rev-vdW-DF2 on r²SCAN+rVV10 geometries predicts that single indium adatom on suspended monolayer MoSe2 (1H polytype) without defects (remark: not checked against measurements) has a barrier to pass through the sheet from where it lands of 4.99 eV. rev-vdW-DF2 gives TiI4 adsorbed on bare C54-TiSi2(001) (coverage 0.64 per nm², intact) (remark: not checked against measurements; partly dissociated, with a bond stretched by over 18%; the thin slab distorts; the surface is metastable, as it has a lower form) an adsorption energy (negative if bound) of -5.18 eV. PBEsol ΔSCF on r²SCAN+rVV10 geometries gives a surface Zn atom (bonded to 3 O, and to Cl of the adsorbate; 1.7 Å below the adsorbate-free surface's top heavy atom) beside reacted SiH2Cl2 (split into ClH2Si (on O and Zn) and Cl (on Ga)) on bare a-InGaZnO4 (at a coverage of 0.86/nm²) (remark: its lab check passed, but had no case like this; one small patch, and a learned potential made the glass; its calibration, in a metal, may not carry over; other products may be lower) a core-level Zn 2p3/2 binding energy (from the vacuum level of the adsorbate-free surface, calibrated to one measured line) of 1027.51 eV. r²SCAN+rVV10 predicts that the removal of one surface atom as ZnF2(g) on hydroxylated wurtzite ZnO(0001), with 5.6 bridging OH per nm², after replacing 3.7 OH per nm² by F (1.08 nm² cell) (remark: not checked against measurements; an upper bound; the polar slab has an unscreened field) has a removal energy (at the easiest site found, with any ligands taken from the surface) of 4.32 eV. transition-state theory on optB88-vdW//r²SCAN+rVV10 gives the reaction O-H* + HfCp2Me2 → O-Hf(C5H5)Me2* + CpH (HfCp2Me2 = bis(cyclopentadienyl)dimethylhafnium) at a full inhibitor layer of acetylacetone (enol) (bound by Hacac + OH* → C5H7O2* + H2O; 3.3 per nm²), less one molecule per cell, on a-HfO2 (6.7 OH/nm²) (in-plane cell area 1.19 nm², pressure of the gas 10 Pa) (remark: not checked against measurements; from a constrained structure, not a true saddle; one patch of a glass that a learned potential made; with estimated vibrations) a log10 of the rate constant of the reaction from the adsorbed state in s⁻¹ (250 °C) of -27.5. PBEsol ΔSCF on r²SCAN+rVV10 geometries predicts that a C atom (bonded to H and 2 C; one of 3 alike) of intact adsorbed pyridine on adsorbate-free Ge(100) with buckled Ge-Ge dimers in a p(2×2) arrangement (at a coverage of 0.78/nm²) (remark: not checked against measurements; less sure, as electrons probably drifted into a level that the hole pulls down) has a core-level C 1s binding-energy shift (relative to C bonded to H and 2 C in gaseous pyridine, 1.39 and 1.39 Å from its heavy neighbours) of -0.51 eV. scalar-relativistic LDA gives an isolated neutral F–V atom pair (lowest-energy state found, separate α and β spatial orbitals) (remark: unlike r2SCAN's) a net number of unpaired spins (0.125 Å apart) of 0.00, a net number of unpaired spins (0.15 Å apart) of 0.00, a net number of unpaired spins (0.5 Å apart) of 2 and a net number of unpaired spins (1.3 Å apart) of 2. rev-vdW-DF2 gives cyclo-[C(C(C)(CH2))CH(O)CC(C)CHCH] on Ru(0001) (remark: this method missed its lab check) a formation energy (against CH4(g), H2O(g) and H2(g)) of 11.16 eV. hybrid DFT (HSE06) predicts that the silicon vacancy (V_Si) in zircon-type HfSiO4 (total magnetization (μB): 1 for q = -3, 0 for q = -4, metastable minimum for q = -3) (remark: one charge is never the lowest (negative U); an unsure charge correction; such energies were too low in their lab check) has a vertical emission energy if radiative (electron capture at charge -3) of 3.27 eV, a vertical photoionization energy (electron release from charge -4) of 5.72 eV, a vertical emission energy if radiative (hole capture at charge -4) of 1.53 eV and a vertical photoionization energy (hole release from charge -3) of 3.97 eV. HISS gives the silicon vacancy (V_Si) in α-quartz SiO2 (total spin moment of 0 μB in the -2 charge state and 1 μB in the -3 charge state) (remark: an unsure charge correction) a mass-weighted displacement ΔQ between the charge states (-2/-3) of 9.22 amu^½ Å and a largest displacement of an atom between the charge states (-2/-3) of 1.43 Å. rev-vdW-DF2 gives intralayer C interstitial in free-standing monolayer 2H-MoS2 (remark: the same atoms are lower as another defect; such values missed their lab check) a transition level above valence band (+2/+1) of 0.36 eV, a transition level below conduction band (+2/+1) of 1.37 eV, a transition level relative to the vacuum level (+2/+1) of -5.80 eV, a transition level above valence band (+1/0) of -0.14 eV, a transition level below conduction band (+1/0) of 1.87 eV and a transition level relative to the vacuum level (+1/0) of -6.30 eV. r²SCAN on HSE06 geometries gives substitutional iron on the silicon site (Fe_Si) in beta-Si3N4 (#176) (charge -2, spin 2, about Cs symmetry, nucleus: Fe with 4 N at 1.95 to 1.97 Å, part of the defect and with the most spin) (remark: transition-metal guests' couplings missed their lab check; the orbital term is left out, and may be large) an isotropic ⁵⁷Fe hyperfine coupling a of -11.2 MHz and an axial ⁵⁷Fe hyperfine coupling b (A∥ = a + 2b) of -4.78 MHz. LC-ωPBE gives an N DB with three Ga back bonds near the SiO2/GaN interfaces on the polar faces (0.9 Å into the GaN from interface 2, the N face, (000-1), of GaN against SiO2, total charge 0, reaction: N• + H2 → N-H + H) (remark: one path at one site in one model; not checked against measurements) a reaction energy (final less initial state) of -0.56 eV. rev-vdW-DF2 predicts that the reaction Al(CH3CH(CH2)CH3)2* + CuI* → Al(CH3CH(CH2)CH3)2I* + Cu* on Al-terminated θ-CuAl2(001) (remark: the barrier may be too low, as DFT didn't follow the whole path) has a Cu-I distance in the transition state (breaking bond) of 4.03 Å, a Al-I distance in the transition state (forming bond) of 3.56 Å, a magnitude of the transition state's imaginary frequency (rigid slab) of 21 cm-1, a net Bader charge on the adsorbate in the transition state of -1.41 e and a zero-point correction to the forward barrier of 0.01 eV. ωB97M-V//ωB97X-D3(BJ) predicts that the gas-phase dissociative ionization e⁻ + Bi(OMe)2 → Bi(OMe) + OCH3⁺ (rearranged) + 2 e⁻ (remark: not checked against measurements) has a thermochemical threshold energy at 0 K of 9.35 eV. r²SCAN ΔSCF on r²SCAN+rVV10 geometries predicts that a Ta atom (bonded to 5 Cl, and to O of the surface) of intact adsorbed TaCl5 on Mo(110)-(2×1) with 0.5 ML of O in threefold hollow sites (at a coverage of 0.89/nm²) (remark: its lab check passed, but had no case like this; its calibration, in a metal, may not carry over; at best metastable, as a reacted form is lower; less sure for a transition metal in a compound) has a core-level Ta 4f7/2 binding energy (from the Fermi level, calibrated to one measured line) of 25.33 eV.